Formula  Space group  Case  Functional  Remark  Result
excess Ni atom in non-crystalline Ta3N5  -  defect charge +3, E_F at mid-gap, mean over cells (lowest-energy site in each)  PBEsol on r2SCAN geometries  not checked against measurements; a learned potential made the glass  solution energy (against bulk Ni) -0.33 eV; solution energy (against a free Ni atom) -5.79 eV
Ni3Si  Pm-3m  interstitial Mo  optB86b-vdW on r2SCAN geometries  not checked against measurements; it pushes an atom of Ni off its site  solution energy (against bulk Mo) 4.49 eV
excess Ti atom in non-crystalline Ta50Si20N30  -  seeded in the largest open-volume sites and relaxed, site-averaged  r²SCAN  not checked against measurements; a learned potential made the glass; an estimate, as the glass settled further at some sites  solution energy (against bulk Ti) -1.02 eV
Au dissolved interstitially in a-SiCN:H with 39% H  -  defect charge -1, E_F at mid-gap, mean over cells (lowest-energy site in each)  r²SCAN  not checked against measurements; the glass is a bond-switching model  solution energy (against bulk Au) 1.09 eV; solution energy (against a free Au atom) -2.34 eV
excess Rh atom in non-crystalline ZnSnO3  -  defect charge +3, E_F at mid-gap, mean over cells (lowest-energy site in each)  PBEsol on r2SCAN geometries  not checked against measurements; a learned potential made the glass  solution energy (against bulk Rh) -0.67 eV; solution energy (against a free Rh atom) -7.35 eV
W  Im-3m  substitutional K (KW)  PBEsol on r2SCAN geometries  not checked against measurements  solution energy (against bulk K) 7.11 eV
RhAl  Pm-3m  Ir on Al's site  r²SCAN  not checked against measurements  solution energy (against bulk Ir and bulk Al) 3.42 eV
ZrSi2  Cmcm  Bi on Si's site, the lowest of the inequivalent sites  PBEsol on r2SCAN geometries  not checked against measurements  solution energy (against bulk Bi and bulk Si) 1.90 eV
Sc2O3 glass  -  one He atom, most stable site in a single supercell, center 2.48 Å from the nearest unperturbed host atom, shortest guest–host distance d(He–Sc) = 2.49 Å  r2SCAN on r2SCAN+rVV10 geometries  not checked against measurements; a learned potential made the glass  solution energy (from the free gas, negative if bound) 0.29 eV
Ti3SiC2  P6_3/mmc  Ir substituting for Si (IrSi)  optB86b-vdW on r2SCAN geometries  not checked against measurements  solution energy (against bulk Ir and bulk Si) 0.65 eV
MoSi2  I4/mmm  Pd on Mo's site, rich limits set by the pure elements or spontaneous vacancies, ignoring other compounds  PBEsol on r2SCAN geometries  not checked against measurements; may not be converged with the cell's size  solution energy (Mo-rich, Pd from bulk Pd) 2.05 eV; solution energy (Si-rich, Pd from bulk Pd) 0.24 eV
intermetallic NbAl3  I4/mmm  Ti substituting for Al (TiAl), lowest-energy inequivalent site, rich limits bounded by the elemental phases or spontaneous vacancy formation, competing compounds not considered  optB86b-vdW on r2SCAN geometries  not checked against measurements  solution energy (Nb-rich, Ti from bulk Ti) -0.06 eV; solution energy (Al-rich, Ti from bulk Ti) 0.50 eV